RbYS2 (R-3m) was studied in r2SCAN+rVV10, where its formation enthalpy equals -2.18 eV/atom.

Within r2SCAN, Ta3MnRu4 (P4/mmm, tetragonal) is found to have a formation enthalpy of -0.44 eV/atom.

Within r2SCAN, Mn13Fe3 (P4/mmm, tetragonal) is found to have a formation enthalpy of 0.06 eV/atom.

Within r2SCAN+rVV10, La12Ni6Pb (Im-3, cubic) is found to have a formation enthalpy of -0.30 eV/atom.

K3MoCl6 (P2_1/c, monoclinic) was studied in r2SCAN+U+rVV10, where its formation enthalpy equals -1.92 eV/atom.

Within r2SCAN, La12HfNi23Rh36 (P-6m2, hexagonal) is found to have a formation enthalpy of -0.38 eV/atom.

Within r2SCAN, Ta3Nb2B6 (Cmmm, orthorhombic) is found to have a formation enthalpy of -0.85 eV/atom.

Within r2SCAN, Sr7Mg16GaO24 (Fmm2, orthorhombic) is found to have a formation enthalpy of -2.80 eV/atom.

Within r2SCAN, Ca6SiO8 (Fm-3m, cubic) is found to have a formation enthalpy of -3.11 eV/atom.

Sc6FeCu5 (Immm, orthorhombic) was studied in r2SCAN, where its formation enthalpy equals -0.20 eV/atom.

Within r2SCAN, Fe5Pd7 (P4/mmm, tetragonal) is found to have a formation enthalpy of -0.13 eV/atom.

Within r2SCAN, HfZrTc2 (Fm-3m, cubic) is found to have a formation enthalpy of -0.45 eV/atom.

Within r2SCAN+rVV10, BaAg2MnV2O8 (P-3, trigonal) is found to have a formation enthalpy of -2.24 eV/atom.

LaP3O9 (C222_1, orthorhombic) was studied in r2SCAN+rVV10, where its formation enthalpy equals -2.76 eV/atom.

Within r2SCAN+U, Sr2CoTaO6 (Fm-3m, cubic) is found to have a formation enthalpy of -2.87 eV/atom.

Zr5BN4 (Cmcm, orthorhombic) was studied in r2SCAN, where its formation enthalpy equals -1.70 eV/atom.